formula, system, theory, remark, ¹⁷O QCC (C_Q) [MHz]
amorphous-phase InGaZnO4, "O atom (bonded to 1 In, 1 Ga and 1 Zn; 2.70 Å from the defect) at interstitial H (charge -1; as H on metal; nearest metals Zn at 1.6 Å, In at 1.9 Å, Zn at 2.6 Å, Ga at 3.0 Å and In at 3.3 Å)", HSE06 on r2SCAN geometries, such values missed their lab check; a learned potential made the glass; usually not the lowest form at this charge, 4.18